DFT results

Formula, Symmetry, System, Theory, Remark, Result
rhombohedral ordered Cd₀.₄Zn₀.₆S₀.₆Se₀.₄, "R3m, No. 160", "(112̄0) slab, d_slab = 5.9 Å", DFT-LDA, -, E_vac − E_CBM 4.10 eV
W3MoSe4Te4, Pm, -, r2SCAN+rVV10, -, unit cell dimension a 6.090 Å; lattice parameter b 3.387 Å; c 14.34 Å
wurtzite CSi, -, "(101̄0) slab, H-terminated 13.3 Å slab", r2SCAN meta-GGA, -, ionization potential (IP) 5.11 eV
Mo₃S₄Se₂, -, "substitutional I on the S site (I_{S}) (site 3 of 4) in a sheet, 1 of 12 replaced", DFT-LDA, doubtful, ionization potential (IP) 4.18 eV
ordered Al₀.₇₅Ga₀.₂₅Se, -, sheet, AM05, -, harmonic mean of the directional hole effective masses 2.990 mₑ
Al, Fm-3m, "neutral Al vacancy, 27-atom cell", r2SCAN meta-GGA, doubtful, density of electronic states g(E) within roughly 0.4 eV on either side of the Fermi level 0.324 states/eV per atom
tetragonal AlGaN₃Sc, "I4mm, No. 107", "substitutional S on the N site (S_{N}) (next to 1 Al, 1 Ga and 4 Sc), doped with 16.7% sulfur and biaxially strained by -2% in the (001) plane", revTPSS, -, theoretical largest gap near E_F 0.607 eV; theoretical energy gap between occupied and unoccupied states 0.000 eV
monoclinic ordered ZrGe₀.₅Si₁.₅N₄, "C2/m, No. 12", -, DFT (PBE), -, atomic volume 10.6 A^3/atom
orthorhombic ordered Mg₀.₆Zn₀.₄O, "Immm, No. 71", "(001) slab, d_slab = 15.1 Å", PBE0@PBE, -, theoretical min. direct gap 3.622 eV
monoclinic AgAlTe₂, "Pm, No. 6", "substitutional Ni on the Ag site (Ni_{Ag}) (site 2 of 4), 1 of 8 replaced", r2SCAN meta-GGA, doubtful: it includes the strain energy of another functional's geometry, energy of substitution -0.54 eV
hexagonal CrNi₃, "P6̄m2, No. 187", -, r2SCAN meta-GGA, -, density of electronic states g(E) within roughly 0.2 eV on either side of the Fermi level 1.166 states/eV per atom; average Fermi velocity 2.884 10⁵ m/s; spin polarisation in the vicinity of the Fermi level -35.79 %; highest spin moment of any atom 0.700 Bohr magnetons
MgCdZn2O4, Amm2, -, HSEsol, -, theoretical electronic band gap 2.19 eV
monoclinic ordered Sc₀.₂₅Al₀.₇₅N, "Cm, No. 8", "(010) slab, d_slab = 6.5 Å", DFT (PBE), -, γ_surf 1.69 J/m^2
rhombohedral CuGeInO₆Sn, "R3, No. 146", -, MACE-MPA-0 (machine-learned potential), -, "C44 29.93 GPa; highest Γ-point phonon frequency of the simulation cell 581.2 cm-1; energy of mixing ΔE_mix (reference states: CuInSn₂O₆ and CuInGe₂O₆, both in space group R3) 33.68 meV per atom; Poisson's ratio (Voigt–Reuss–Hill average) 0.334; longitudinal wave speed c_L in a polycrystal 5.364 km/s; speed of sound (shear waves, polycrystal) 2.678 km/s"
monoclinic CoIrSi₂, "P2₁, No. 4", "(001) slab, d_slab = 13.9 Å", DFT (PBE), -, γ_surf 1.50 J/m^2
MoSeTe, P-6m2, "P substituting for Se, 1 in 8", rVV10, doubtful: it includes the strain energy of another functional's geometry, energy of substitution 0.97 eV